Computed values

Calculations on chlorine incorporated on the oxygen sublattice (Cl_O) (5-fold site) in O₆Sr₂TeZn in C2/m, no. 12 (site fraction 1/24) with r2SCAN yield a ΔE_sub of 3.40 eV.